crystal & system & functional & remark & result \\
\hline
m-HfO$_{2}$(001) between two Ti$_{3}$AlC(001) contacts & O atom (bonded to 3 Hf at 2.04 to 2.21 Å; 3.1 Å from the defect's centre; 4.3 Å into the monoclinic HfO2(001) from the electrode's outer plane) at Al on Hf's site (2.8 Å into the monoclinic HfO2(001) from the electrode's outer plane) in a stack & r2SCAN ΔSCF & atoms' shifts narrowly missed their lab check; one small model of the interface; the stack's own moments are left out; the shift's zero is unsure by a few tenths of an eV & BE(O 1s) − mean BE(O 1s in defect-free monoclinic HfO$_{2}$(001), 3–5.5 Å from the metal) -0.43 eV \\
non-crystalline SiO$_{2}$ carrying 4.1 fluorine atoms per nm² of surface & N atom (bonded to H and 2 C; donating an H bond to F) of intact adsorbed imidazole, surface concentration Γ = 0.69 nm⁻² & PBEsol ΔSCF on r2SCAN+rVV10 geometries & not checked against measurements; one small patch, and a learned potential made the glass; the surface is metastable, as it has a lower form & core-level N 1s binding-energy shift (relative to N bonded to H and 2 C in gaseous imidazole) 0.96 eV \\
reaction C$_{2}$H$_{9}$N$_{2}$⁺(aq) ⇌ C$_{2}$H$_{8}$N$_{2}$(aq) + H⁺(aq) & ligand, in any protonation state: ethylenediamine & ωB97M-V/C-PCM//B3LYP-D4 with no outer waters and a literature proton hydration energy & the same calculation in ωB97M-V/SMD missed its lab check & negative base-10 logarithm of the acid dissociation constant at 25 °C 8.1 \\
diamond (carbon) & migration of the Sb interstitial, path: the lowest for long-range travel, charge 0 & HSE06 & a rival form or path lies close; the same calculation in r2SCAN missed its lab check & ΔV$_{m}$ (> 0 if the migration barrier rises under compression) 1.1 Å3; lowest slope of migration energy vs. tensile biaxial strain in the (001) plane among hop orientations -170 meV/%; rate of change of the diffusion barrier with equibiaxial tensile strain in the (001) plane, highest value over orientations 36 meV/%; minimum strain derivative of the migration barrier over orientations, uniaxial stress along [110] (tensile strain positive) -353 meV/%; (∂E$_{m}$/∂ε)_max over orientations, uniaxial stress along [110], tension positive 388 meV/% \\
aqueous cleavage of the Ge-Ge bond of GeH3-GeH3 (a cluster model of germanium) by HF & direct reaction in 1 M etchant without forming an adduct, 3 extra explicit solvent waters & LC-ωPBE-D3(BJ)/SMD//B3LYP-D4 & this method missed its lab check; ωB97M-V's barriers for Ge and SiGe are far above those from measured etch rates & overall free-energy barrier ΔG‡ (25 °C, largest climb from the reactants or any earlier minimum) 167.4 kJ mol⁻¹; log10 of the per-bond transition state theory rate in s⁻¹ at 25 °C in 1 M etchant -16.5 \\
unsupported ($\bar{1}$11) nanosheet comprising 8 cationic layers of m-Hf$_{0.5}$Zr$_{0.5}$O$_{2}$ (P21/c) & 44 Å² in-plane cell with alternate Hf and Zr layers, 4 O replaced by 4 × 2 F at each of the two surfaces & r2SCAN+rVV10 & not checked against measurements & expansion (+) or contraction (−) of the 7–8 cation layer spacing relative to bulk (numbering starts at the face with the higher vacuum level) 5.0 % \\
Be–Sc pair (neutral atoms, isolated) & energetically most favorable electronic state identified & scalar-relativistic r2SCAN & - & excitation energy from the lowest to the next electron configuration found at 2 Å 0.53 eV; excitation energy from the lowest to the next electron configuration found at 2.2 Å 0.32 eV \\
organosilicate glass (SiCOH) with one methyl group to each Si (modelled as Si22C22O33H66) & one Ne atom, at one cell's bottleneck, centred 1.87 Å from the nearest atom of the undisturbed glass, closest contact Ne to H 2.29 Å & rev-vdW-DF2 on r2SCAN+rVV10 geometries & not checked against measurements; the glass is a bond-switching model; the gas only turns or shifts at the saddle & E$_{a}$ for permeation (highest transition state on the easiest route through the glass vs. the free gas) 0.09 eV; E$_{TS}$ − E$_{min}$ for diffusion (TS: highest point of the easiest path through the glass, min: lowest-energy site) 0.20 eV \\
amorphous HfO2 on monolayer WSe2 & W atom (bonded to 5 Se at 2.49 to 2.54 Å and 1 W at 3.09 Å; 2.5 Å from the defect's centre; 3.1 Å into the monolayer WSe2 from the interface) at a Se vacancy (charge -1; spin moment 1 μB; 1.6 Å into the monolayer WSe2 from the interface) in a stack & HSE06 ΔSCF on HSE06+D3(BJ) geometries & atoms' shifts narrowly missed their lab check; one small model of the interface; the mean of any spin-split line & core-level W 4f binding-energy shift (relative to the mean line inside the monolayer WSe2 without the defect) -0.64 eV \\
bare C54 TiSi$_{2}$(001) surface & reaction AcOH → C2H3O2* + H* (by C-H scission; AcOH = acetic acid), in-plane cell area 1.57 nm² & optB88-vdW//r2SCAN+rVV10 & not checked against measurements; other bonds change too; the slab has a lower form & final-state energy with products adsorbed, relative to reactants at infinite separation -0.93 eV \\
tetragonal (P42/nmc) Hf$_{0.5}$Zr$_{0.5}$O$_{2}$ doped with 12.5 at.% Si (cation basis) & zero pressure, one Hf$_{14}$Zr$_{14}$Si$_{4}$O$_{64}$ SQS & r2SCAN & the same calculation in r2SCAN+rVV10 missed its lab check; the tetragonal cell is distorted, and is tetragonal only on average & energy relative to the antipolar Pbca phase -135.9 meV per formula unit \\
amorphous In-Ga-Zn oxide (In:Ga:Zn = 2:2:1) & H atom (of a hydroxyl; nearest O at 0.977 and 1.81 Å; its O has In at 2.09 Å (which has 5 O), In at 2.28 Å (6 O)) at interstitial H (charge +1; as a hydroxyl; nearest metals In at 2.4 Å, In at 2.6 Å, Ga at 2.7 Å, In at 3.1 Å and In at 3.3 Å) & r2SCAN & such values missed their lab check, which had only other elements; a learned potential made the glass; includes a lasting rearrangement of the glass & C_Q(²H) 0.259 MHz; quadrupole asymmetry parameter η 0.06 \\
cyclo[C(CH$_{2}$CH$_{3}$)(SiCl$_{3}$)CHCHCHCH] adsorbed on the mixed Ru/Si-terminated (110) surface of CsCl-type RuSi & - & rev-vdW-DF2 & - & adsorption-induced change in zero-point energy -0.01 eV; net charge of the adsorbed species by Bader analysis -0.27 e; work function change upon adsorption at one adsorbate per 1.7 nm² -0.30 eV; top harmonic vibrational frequency of the adsorbed species 3099 cm-1 \\
P–Fe pair (neutral atoms, isolated) & lowest electronic state found, relative to the separated-atom limit & scalar-relativistic PBE0 & not checked against measurements & interatomic potential energy U(r) at r = 1.8 Å -1.175 eV; interatomic potential energy U(r) at r = 2 Å -1.940 eV \\
P2(a) → 2 P(a) over Ir(111) & - & RPBE//rev-vdW-DF2 & - & transition-state energy relative to the adsorbed reactant 0.07 eV \\
V_O–S complex near the a-Al$_{2}$O$_{3}$/a-InGa$_{3}$Zn$_{2}$O$_{8}$ interface & 0.3 Å into the a-InGa$_{3}$Zn$_{2}$O$_{8}$ from interface 1 & HSE06 & one site in one model; one charge is only metastable; the glass itself may hold the carrier; includes a wider rearrangement of the stack; an unsure charge correction; this method missed its lab check & +4/+3 CTL referenced to the VBM of amorphous InGa$_{3}$Zn$_{2}$O$_{8}$ 3.25 eV \\
reactant complex of the gas-phase protolysis Cu(acac)2 + HCl → Cu(acac)Cl + Hacac & doublet; Hacac: acetylacetone (enol), acac: acetylacetonate & PBE0-D3(BJ)//ωB97X-D3(BJ) & not checked against measurements & ΔH_298 with respect to the isolated reactants -34.8 kJ mol⁻¹ \\
the gas-phase ion-pair formation e⁻ + (SiH3)2O → SiH3⁻ + SiH3O⁺ (rearranged) + e⁻ & - & B2GP-PLYP-D3(BJ)//ωB97X-D3(BJ) & not checked against measurements & thermodynamic threshold energy at 0 K 10.39 eV \\
gaseous BH3(thf)⁺ & doublet, cation of: trihydrido(tetrahydrofuran)boron & ωB97X-D3(BJ) & - & largest hydrogen–boron–oxygen bond angle 117 deg \\
amorphous InGaZnO$_{4}$ with a low mass density of 5.24 g cm⁻³ & Ga atom (bonded to 4 O at 1.81 to 1.87 Å), undefected host, quenched structure no. 6 & r2SCAN & such values missed their lab check; a learned potential made the glass & ⁷¹Ga quadrupole coupling C_Q (eQV_zz/h) -12.1 MHz; quadrupole asymmetry parameter η 0.43 \\
uncovered (111) face of copper & band of the N-H stretch of NH bonded to C and two Cu (one mode per cell) at the reacting site after the step aniline → NHPh* + H* (aniline dissociates at a bond to H), 0.9 nm² per periodic cell & PBEsol & the product may have lower forms & mean length of the bonds involved in the stretch 1.026 Å \\
clean (110) facet of Mo & MoCl5 adsorbed on a full inhibitor layer of (dimethylamino)trimethylsilane (bound by SiMe3(NMe2) → SiC5H14N* + ½ H2; 2.0 per nm²), in-plane cell area 1.54 nm² & transition-state theory on r2SCAN+rVV10 & not checked against measurements; the inhibitors move aside, over an unknown barrier; with estimated vibrations & activation energy of non-dissociative desorption at 400 °C (Arrhenius) 3.74 eV; log10 of the desorption prefactor of the molecularly adsorbed species in s⁻¹ at 400 °C 18.1; log10 k$_{des}$ (k$_{des}$ in s⁻¹) for desorption of the intact molecule at 250 °C -18.0; log10 k$_{des}$ (k$_{des}$ in s⁻¹) for desorption of the intact molecule at 400 °C -10.0; log10 k$_{des}$ (k$_{des}$ in s⁻¹) for desorption of the intact molecule at 550 °C -4.9 \\
Si$_{2}$(a) → 2 Si(a), Al$_{3}$Sc(111), Al/Sc termination & - & harmonic transition-state theory on optB88-vdW//rev-vdW-DF2 & the same calculation in rev-vdW-DF2 missed its lab check on barriers; the saddle has no imaginary mode on a rigid slab; the barrier may be too low, as DFT didn't follow the whole path & log10(k$_{1}$/s⁻¹), forward step, T = 200 °C 11.3; log10(k$_{1}$/s⁻¹), forward step, T = 300 °C 11.5; log10(k$_{1}$/s⁻¹), forward step, T = 400 °C 11.7; 300 °C reverse rate constant per site at unit coverages, log10(k/s⁻¹) 6.0 \\
the gas-phase reaction Rh(CH2CHCHCH2)Cp → Rh(CH2CHCHCH)Cp + H & - & optB88-vdW//PBE0-D3(BJ) & not checked against measurements & Δ$_{r}$H(298 K) 387.6 kJ mol⁻¹ \\